| Formula | Space group | System | Theory | Remark | Result |
|---|---|---|---|---|---|
| copper | No. 225 | substitutional Rh-F pair (both on Cu sites), 108-site supercell, 2.97 Å apart on lattice sites 2.53 Å apart, no shared host neighbours | RPBE on rescaled r2SCAN geometries | the same calculation in r2SCAN missed its lab check on indium's pairs in Cu and Ag | E$_{bind}$ (> 0 attractive, < 0 repulsive) -0.144 eV |
| monoclinic gallium oxide | - | gallium-site vacancy next to nitrogen at the oxygen position, Ga site with 4 O neighbours at a mean 1.84 Å and O site with 3 Ga neighbours at a mean 1.87 Å, magnetic moment 1 μ_B at q = +1 and 2 μ_B at q = 0, metastable configuration at q = +1 | DD-r2SCAN | it has rearranged away from the named sites; the same atoms are lower as another defect; one charge is never the lowest (negative U); such values missed their lab check | relaxation energy in charge state +1, from the equilibrium geometry of charge state 0 2.41 eV |
| bare wurtzite ZnO(10-10) | - | reaction SiCl4 → SiCl3* + Cl* (dissociative adsorption), slab area 1.34 nm² per cell | r2SCAN+rVV10 | this method missed its lab check on barriers; no saddle was found; the barrier from the intact adsorbed state is unknown | forward barrier relative to the initial state of the path 0.00 eV |
| bare TiSi$_{2}$ (001) substrate (C54 phase) | - | surface Ti atom (bonded to H and 8 Si, and to C of the adsorbate; level with the adsorbate-free surface's top heavy atom) beside intact adsorbed dicobalt hexacarbonyl tert-butylacetylene, adsorption density 0.64 nm⁻² | PBEsol ΔSCF on r2SCAN+rVV10 geometries | its lab check passed, but had no case like this; the thin slab distorts; the surface is metastable, as it has a lower form; partly dissociated, with a bond stretched by over 18% | Ti 2p3/2 core-level shift with respect to the substrate line 0.38 eV |
| gas-phase reaction Al(CH$_{3}$)$_{3}$ + PH$_{3}$ → Al(CH$_{3}$)$_{2}$(PH$_{2}$) + CH$_{4}$ | - | - | transition-state theory with Eckart tunneling on ωB97M-V//ωB97X-D3(BJ) | this method missed its lab check on rates | log10 of the reaction efficiency k/k$_{coll}$ at 100 °C in the high-pressure limit -17.1; log10 of the reaction efficiency k/k$_{coll}$ at 200 °C in the high-pressure limit -14.5; log10 of the reaction efficiency k/k$_{coll}$ at 300 °C in the high-pressure limit -12.6; log10 of the reaction efficiency k/k$_{coll}$ at 400 °C in the high-pressure limit -11.3 |
| Zn/Au(100) (single adatom) | - | - | transition-state theory on RPBE with r2SCAN+rVV10's prefactor | the same calculation in r2SCAN+rVV10 missed its lab check on barriers | surface-diffusion hop rate per path, lowest-barrier direction, 25 °C 54000 s⁻¹; surface-diffusion hop rate per path, lowest-barrier direction, 100 °C 2.2e+06 s⁻¹; surface-diffusion hop rate per path, lowest-barrier direction, 250 °C 1.5e+08 s⁻¹; surface-diffusion hop rate per path, lowest-barrier direction, 400 °C 1.6e+09 s⁻¹ |
| quartz (silica) | No. 154 | tellurium at the oxygen position, q = +1, S = 1/2, approximately C1 symmetry | PBEsol on HSE06 geometries | - | total spin population on the O atoms 0.28 electrons; total spin population on the Si atoms 0.02 electrons; total spin population on the Te atoms 0.71 electrons |
| Mn-substituted InP (F-43m, 3.12% Mn occupancy on the In site, 6.1×10²⁰ cm⁻³) | - | periodic array of neutral dopants, undoped r2SCAN+rVV10 lattice, site symmetry -43m, no SOC | TASK on r2SCAN geometries | not checked against measurements | Mn contribution to the conduction band minimum 0.3 %; CBM exchange splitting ΔE$_{ex}$ (minority − majority) 0.019 eV |
| the reaction Hf(CH3O)(MeCp)2(CH3)* → Hf(CH3O)(MeCp)2* + CH3* on Hf/N-terminated HfN(100) | - | - | harmonic transition-state theory on r2SCAN+rVV10//rev-vdW-DF2 | the same calculation in rev-vdW-DF2 missed its lab check on barriers; DFT didn't follow the whole path | log10 k$_{fwd}$ (s⁻¹) at 200 °C 3.7; log10 k$_{fwd}$ (s⁻¹) at 300 °C 5.2; log10 k$_{fwd}$ (s⁻¹) at 400 °C 6.2; log10 of the reverse rate constant in s⁻¹ at 300 °C, per site at unit coverages 2.8; log₁₀ of the surface reaction probability per collision from the gas phase at 300 °C 0.0 |
| gallium zinc oxide (amorphous, 1 Ga per 2 Zn) | - | Zn atom (with a share of the trapped electrons; neighbours O at 1.99, 2.03 and 2.10 Å; nearest metal Zn at 2.64 Å; 2.45 Å from the defect) at interstitial H (charge -1; as a hydroxyl; nearest metals Zn at 2.4 Å, Zn at 2.6 Å, Zn at 2.6 Å, Zn at 2.6 Å and Zn at 2.7 Å) | r2SCAN | such values missed their lab check; a learned potential made the glass; metals trap two of the electrons, and in HSE06 such forms are almost never as stable as charge +1; includes a lasting rearrangement of the glass | ⁶⁷Zn C_Q 16.6 MHz; η (EFG) 0.09 |
| α-Al2O3 | R-3c | Ga on Al's site next to N on O's site, charge +3, C1 symmetry | HSE06 at r2SCAN's lattice | - | interatomic distance d_N–O from the defect N, averaged over 2 adjacent O atoms 1.465 Å |
| gallium zinc oxide (amorphous, 1 Ga per 1 Zn) | - | O atom (bonded to 3 Ga; 2.60 Å from the defect) at an O vacancy (charge +2; the missing O was bonded to 2 Ga and 1 Zn; nearest metals Ga at 3.0 Å, Zn at 3.0 Å, Ga at 3.0 Å, Ga at 3.0 Å and Ga at 3.7 Å) | LAK on r2SCAN geometries | such values missed their lab check; a learned potential made the glass; includes a lasting rearrangement of the glass | ¹⁷O quadrupolar coupling constant C_Q 3.76 MHz |